Simulation summary

Q: What does r²SCAN give for K5Zr2F13 [C2/m]?
A: The calculated Eg^dir is 7.12 eV.

Q: What does r2SCAN+rVV10 give for C9H12LiNO3 [P-1, triclinic]?
A: The calculated Eg^dir is 3.95 eV.

Q: What does HSE give for CeO6Sr2Zr [P21/c, monoclinic]?
A: The calculated Eg^dir is 4.36 eV and the calculated SOC-corrected band gap is 4.25 eV.

Task: estimate the HSE result for Na2Li3FeO4 [Pnnm].
Answer: calculated Eg^dir 4.32 eV

Task: estimate the HSE result for CsFePuSe3 [Cmcm].
Answer: calculated Eg^dir 0.67 eV

Q: What does HSE give for C36H34N4O4 [P-1]?
A: The calculated Eg^dir is 2.12 eV and the calculated SOC-corrected band gap is 2.05 eV.

Task: estimate the HSE result for Ba4Hf3S10 [I4/mmm, tetragonal].
Answer: calculated Eg^dir 1.80 eV, calculated SOC-corrected band gap 1.43 eV and calculated direct gap Eg,dir with spin-orbit coupling included 1.70 eV

Q: What does HSE give for BrNbS [F-43m, cubic]?
A: The calculated Eg^dir is 1.38 eV.

Q: What does HSE give for C22H18Cl4O4 [C2/m, monoclinic]?
A: The calculated Eg^dir is 0.72 eV and the calculated SOC-corrected band gap is 0.71 eV.

Q: What does HSE give for BaO10P2V2 [P21/c, monoclinic]?
A: The calculated Eg^dir is 3.88 eV.

Q: What does r2SCAN+rVV10 give for BI3 [P63/m, hexagonal]?
A: The calculated Eg^dir is 3.09 eV and the calculated SOC-corrected band gap is 2.74 eV.

Q: What does HSE give for Br4Cl2Cs2Th [C2/m, monoclinic]?
A: The calculated Eg^dir is 5.27 eV, the calculated SOC-corrected band gap is 5.19 eV and the calculated direct gap Eg,dir with spin-orbit coupling included is 5.19 eV.

Task: estimate the r²SCAN result for B2BaO6Ru [R-3c, rhombohedral].
Answer: calculated Eg^dir 0.55 eV

Task: estimate the r2SCAN+rVV10 result for Ag2Cl6NaY [R3, rhombohedral].
Answer: calculated Eg^dir 3.33 eV

Q: What does GW (G0W0@r2SCAN) give for Ba2HoTaO6 [I4/m] (remark: 4f levels left out)?
A: The calculated Eg^dir is 5.65 eV, the Z factor at the valence band edge is 0.76, the quasiparticle weight at the conduction band minimum is 0.83, the calculated SOC-corrected band gap is 5.50 eV and the calculated direct gap Eg,dir with spin-orbit coupling included is 5.54 eV.

Task: estimate the HSE result for CuLi2Pa2S6 [C2/m, monoclinic].
Answer: calculated Eg^dir 1.32 eV

Q: What does HSE give for IrK3O6Zn2 [C2/m, monoclinic]?
A: The calculated Eg^dir is 1.06 eV.

Q: What does HSE give for CoMgO5P [P-1, triclinic]?
A: The calculated Eg^dir is 3.02 eV.

Q: What does HSE give for Ag3CN3O6S [P-1, triclinic]?
A: The calculated Eg^dir is 3.55 eV and the calculated SOC-corrected band gap is 3.37 eV.

Task: estimate the HSE result for As2Ba3S8 [P-3m1, trigonal].
Answer: calculated Eg^dir 2.18 eV and calculated SOC-corrected band gap 2.18 eV

Q: What does HSE give for Cs2Se3Tl2 [C2/m, monoclinic]?
A: The calculated Eg^dir is 0.87 eV, the calculated SOC-corrected band gap is 0.59 eV and the calculated direct gap Eg,dir with spin-orbit coupling included is 0.83 eV.

Q: What does HSE give for NaBi2OsO6 [R3]?
A: The calculated Eg^dir is 2.21 eV.

Q: What does HSE give for GeK2O6U [P42/m, tetragonal]?
A: The calculated Eg^dir is 4.34 eV, the calculated SOC-corrected band gap is 4.07 eV and the calculated direct gap Eg,dir with spin-orbit coupling included is 4.07 eV.

Task: estimate the HSE result for AuF4Rb [I4/mcm, tetragonal].
Answer: calculated Eg^dir 4.73 eV, calculated SOC-corrected band gap 4.61 eV and calculated direct gap Eg,dir with spin-orbit coupling included 4.61 eV